r2SCAN+rVV10 run on hydroxylated m-HfO₂(-111) with terminal and bridging OH coverages of 2.3 and 2.3 nm⁻², surface O atom (bonded to H and 3 Hf; 1.1 Å below the adsorbate-free surface's top heavy atom) beside reacted PCl3 (split into Cl2P (on Hf and O) and Cl (on Hf)), adsorbate coverage of 0.76 per nm² (remark: other products may be lower) finished: d(O–H) = 0.97 Å, min. O-Hf bond distance = 2.34 Å, largest bonded O–Hf distance = 2.37 Å
r2SCAN+rVV10 run on hydroxylated wurtzite ZnO(0001), with 5.6 bridging OH per nm², surface O atom (bonded to H and Zn, and to Si of the adsorbate; donating an H bond to O; 0.5 Å above the adsorbate-free surface's top heavy atom) beside reacted SiH2I2 (split into SiH2 (on O) and 2 × I (on Zn)), coverage 0.92 per nm² (remark: the slab has an unscreened polarization field; other products may be lower) finished: d(O–H) = 1.01 Å, d(O–Zn) = 2.08 Å, surface–adsorbate O–Si bond length = 1.67 Å, H···A contact length of the donated hydrogen bond (A = O) = 1.64 Å